DFT results

crystal, system, theory, remark, initial-state O 1s binding energy relative to the average for oxygen in the defect-free film [eV], initial-state ΔBE(O 1s) vs. the same atom without the defect [eV]
a-InGaZnO4 (cooling rate 270 K/ps), "O atom (bonded to 1 In, 1 Ga and 1 Zn; to 1 In, 1 Ga and 2 Zn without the defect; 1.70 Å from the defect) at interstitial H (charge +1; as a hydroxyl; nearest metals Zn at 2.3 Å, In at 2.6 Å, Ga at 2.6 Å, Zn at 2.7 Å and In at 3.0 Å)", r2SCAN meta-GGA, "not checked against measurements; a learned potential made the glass; without the cell's charged background, about 0.2 eV higher per unit of positive charge; with the core hole its sign may differ", 0.06, -0.50